[rev-vdW-DF2//r²SCAN+rVV10] (110) facet of MgF2, reaction Mg(OiPr)* + F* + iPrOH(g) → Mg(OiPr)2* + HF(g) at a top Mg atom (originally bonded to 5 F), 1.58 nm² supercell (remark: not checked against measurements; a state may be metastable): reaction energy of the ligand's uptake = 1.22 eV
[DD-PBE0 on HSE06 geometries] zircon-type HfSiO4, pair made of a substitutional aluminum impurity at the silicon site and a substitutional titanium impurity at the hafnium site, charge 0, spin 1/2, about Cs symmetry, nucleus: Si with 4 O at 1.61 to 1.64 Å, 3.88 Å from the atom with the most spin (remark: the isotropic part lacks core polarization): isotropic ²⁹Si hyperfine coupling a = 1.25 MHz, axial ²⁹Si hyperfine coupling b (A∥ = a + 2b) = -0.22 MHz